First-principles data

ScV2Ge (space group Cmcm) by r²SCAN (remark: the magnetic order is undecided) => site magnetic moment (max.) 1.33 μ_B, μ_0M_s 0.07 T, unsigned degree of spin polarisation at E_F 20 %
Cu₃FeGa₂Rh₂O₉ (space group P6̄m2, #187) by r2SCAN+U (remark: the magnetic order is undecided) => site magnetic moment (max.) 3.67 μ_B, μ_0M_s 0.10 T, ferromagnetic stabilization energy relative to the lowest competing magnetic order -363.9 meV per magnetic atom
Cu₂RuO₅ (space group P2/m, #10) by r²SCAN => site magnetic moment (max.) 0.72 μ_B, μ_0M_s 0.00 T, unsigned degree of spin polarisation at E_F 0.00 %
CsMn₄SbS₃ (space group Cmcm, #63) by HSE => site magnetic moment (max.) 4.23 μ_B, μ_0M_s 0.00 T, ferromagnetic stabilization energy relative to the lowest competing magnetic order -289 meV per magnetic atom